When KReO3 (space group Pm-3m) is calculated with r2SCAN meta-GGA, the volume per atom is 11.8 Å³/atom.